DFT results

Q: What does r2SCAN ΔSCF give for a Nb_Zr-Si_Zr pair in monoclinic zirconium(IV) oxide (space group P2₁/c) (charge +1, atom: Nb with 7 O at 1.93 to 2.26 Å, part of the defect) (remark: such values missed their lab check, which had only other elements)?
A: The Nb 3d binding energy minus that of niobium substituting for zirconium in charge state +1 is -0.35 eV, the Nb 3d initial-state CLS vs. Nb_Zr (q = +1) is -0.37 eV and the final-state contribution to the Nb 3d core-level shift relative to Nb on the Zr site in charge state +1 is 0.02 eV.